Simulation summary

Crystal & Space group & Functional & Crystal density [g/cm³] & Energy relative to the most stable decomposition products [meV per atom] \\
\hline
Fr$_2$CuVS$_4$ & Fddd & r²SCAN+rVV10 & 4.80 & -50 \\